DFT results

DFT-LDA gives a sheet of C an E_vac − EF of 4.54 eV. HSE06@PBE predicts that ordered Ge₀.₅Si₀.₅O₂(010) (space group Cmmm, #65) (t_film = 6.1 Å) has an E_vac − E_CBM of 4.93 eV.